Computed values

formula; symmetry; system; method; remark; result
wurtzite AlN; P6_3mc, #186; Ga dopant on an Al site adjacent to a B dopant on an Al site (Ga_Al–B_Al), charge +1, C1 symmetry, local vibrational mode: the 2nd highest of 2; RPBE at r²SCAN's lattice; -; harmonic vibrational wavenumber 959 cm^-1
2H-WS2; P63/mmc; Mo on W's site next to interstitial H, 2H polytype, at the measured lattice, charge 0, Cs symmetry, local vibrational mode: the 2nd highest of 4, a bend or wag of H across its bond to S; r2SCAN; -; "harmonic vibrational wavenumber 680 cm^-1; harmonic frequency with the defect's H replaced by D 493 cm^-1; harmonic LVM frequency with S-34 replacing one S-32 atom located 1.40 Å from the defect's H atom 679 cm^-1"
β-Si3N4(0001) with 6.0 NH2/nm² and 6.0 NH/nm²; -; gain peak (mostly the N-H stretch of hydrogen-bonded NH2 bonded to Si) in the infrared difference spectrum (after less before, reacting groups only, field normal to the surface, 20 cm-1 line width) of the step N-HfCl2(NH2)* + NH3 → N-HfCl(NH2)2* + HCl (earlier: HfCl4 binds at N-H and loses Cl as HCl, then NH3 replaces the grafted group's Cl with NH2, releasing HCl), 1.5 nm² cell; r²SCAN+rVV10; "such values missed their lab check in r2SCAN+rVV10; the product may have lower forms"; ω_harm 3282 cm^-1
clean Mo(110) surface; -; "band of the C-C stretch of CH3 bonded to C (mixed with the rock of CH3 bonded to C; symmetric N-C stretch of CH bonded to two C and N; the highest in wavenumber of 3 such; one mode per cell) at the reacting site after the step SiH3(NiPr2) → SiH3* + NiPr2*, 1.1 nm² cell"; r²SCAN+rVV10; "such values missed their lab check in r2SCAN+rVV10; the product may have lower forms"; "ω_harm 925 cm^-1; harmonic wavenumber after deuteration (H → D) 778 cm^-1"
hydrogen-terminated silicon (100)-(2×1) with one hydrogen atom at each end of every dimer; -; band of the wag of H bonded to Ru and Si (one mode per cell) at the reacting site after the step Si-H* + Ru(EtCp)(dmpd) → Si-Ru(EtCp)* + Hdmpd (dmpd = 2,4-dimethylpentadienyl), 1.2 nm² cell; r²SCAN+rVV10; the product may have lower forms; "ω_harm 547 cm^-1; harmonic wavenumber after deuteration (H → D) 434 cm^-1"
SiO2(101) (α-cristobalite, 4.9 single silanols/nm²); -; band of the antisymmetric Si-O stretch of O bonded to two Si (one mode per cell) at the reacting site after the step O-SiMe3* + SiCl4 → O-SiCl3* + SiMe3Cl (earlier: SiMe3(NMe2) binds at O-H and loses NMe2 as HNMe2), 1.6 nm² cell; PBEsol; "such values missed their lab check in r2SCAN+rVV10; the product may have lower forms"; ω_harm 1122 cm^-1
OH-covered monoclinic HfO2(-111) (2.3 terminal OH nm⁻², 2.3 bridging OH nm⁻²); -; band of the Ta-O stretch of O bonded to Hf and Ta (one mode per cell) at the reacting site after the step O-H* + TaCl5 → O-TaCl4* + HCl, 1.3 nm² cell; rev-vdW-DF2; "such values missed their lab check in r2SCAN+rVV10; the product may have lower forms"; ω_harm 781 cm^-1
A-type La2O3; -; O interstitial adjacent to a Si dopant on a La site (O_i–Si_La), charge -1, at a 4-fold site of O, C1 but nearly Cs symmetry, local vibrational mode: the highest of 5, mainly a stretch of Si-O; r2SCAN; "its lab check passed, but had no case like this; the structure may be metastable in r2SCAN"; "harmonic vibrational wavenumber 905 cm^-1; harmonic frequency ω with the defect oxygen atom labeled as ¹⁸O instead of ¹⁶O 875 cm^-1; harmonic frequency with the defect's ²⁸Si replaced by ³⁰Si 895 cm^-1"